[r²SCAN+SOC] Na3Ir3SeS5 in Cm: ΔH_mix relative to NaIrS2 (R-3m) and NaIrSe2 (R-3m) = 6.161 meV atom⁻¹